Computed values

heavily doped GaP (F-43m) with 3.12% substitution of Ga by B ([B] = 7.7×10²⁰ cm⁻³), neutral dopants in a periodic supercell, undoped r2SCAN lattice parameters, without SOC
functional: HSE06 on r2SCAN geometries
remark: not checked against measurements
shift of the valence band edge on doping (aligned at the host's cores): 0.003 eV
spectral weight kept by the valence band edge: 98 %
share of the valence band edge on B: 0.4 %
shift of the conduction band edge on doping (aligned at the host's cores): -0.031 eV
spectral weight kept by the conduction band edge: 93 %
share of the conduction band edge on B: 2.5 %